Calculated properties

VCrPt6 in P-6m2 was studied in r2SCAN, where its average V Bader charge equals 1.43 e, its average Cr Bader charge equals 1.18 e and its average Pt Bader charge equals -0.44 e. Within r2SCAN, Zn3CoSc8 in #186 is found to have an average Sc Bader charge of 1.29 e, an average Co Bader charge of -3.13 e and an average Zn Bader charge of -2.39 e. CoFeTiGe in #216 was studied in r2SCAN, where its average Ti Bader charge equals 1.31 e, its average Fe Bader charge equals -0.38 e, its average Co Bader charge equals -0.49 e and its average Ge Bader charge equals -0.43 e. Sr2BaF8 in #8 was studied in r2SCAN, where its average Ba Bader charge equals 1.75 e, its average Sr Bader charge equals 1.72 e and its average F Bader charge equals -0.65 e. Rb2Se5 in #19 was studied in r2SCAN+rVV10, where its average Rb Bader charge equals 0.81 e and its average Se Bader charge equals -0.32 e. Within r2SCAN, YbNiH3 in Pm-3m is found to have an average Yb Bader charge of 1.47 e, an average Ni Bader charge of -0.06 e and an average H Bader charge of -0.47 e. AgAu4Zn in C2/m was studied in r2SCAN, where its average Ag Bader charge equals 0.22 e, its average Au Bader charge equals -0.22 e and its average Zn Bader charge equals 0.66 e. trititanium pentoxide in #13 was studied in r2SCAN+U, where its average Ti Bader charge equals 2.17 e and its average O Bader charge equals -1.30 e.